Task: estimate the DFT-PBE result for Ti2Au [I4/mmm, No. 139] (at 1.5 GPa).
Answer: average band velocity magnitude at E_F 3.602 10⁵ m/s

Q: What does PW91 give for InGaP2 [P4/mmm, No. 123] (remark: doubtful)?
A: The average band velocity magnitude at E_F is 9.638 10⁵ m/s.

Task: estimate the LDA (VWN) result for zirconium nitride [P63/mmc, No. 194] (remark: doubtful).
Answer: average band velocity magnitude at E_F 5.834 10⁵ m/s

Task: estimate the DFT-PBE result for TiCrSb2 [P-3m1].
Answer: average band velocity magnitude at E_F 2.318 10⁵ m/s and maximum spin magnetic moment on a single atom 2.418 μB

Task: estimate the TPSS result for TlGaBi2 [P-4m2, No. 115] (cell parameters taken from InGaBi2).
Answer: average band velocity magnitude at E_F 6.540 10⁵ m/s

Q: What does PBE+SOC give for rhombohedral Sb [R-3m] (-2% biaxial strain in the (0001) plane)?
A: The average band velocity magnitude at E_F is 6.153 10⁵ m/s.

Task: estimate the DFT-PBE result for GaAlNAs [P3m1] (remark: doubtful).
Answer: average band velocity magnitude at E_F 3.788 10⁵ m/s

Q: What does DFT (LDA) give for NbVP2 [Imm2, No. 44] ((001)-plane biaxial strain: -1.5%)?
A: The average band velocity magnitude at E_F is 2.593 10⁵ m/s.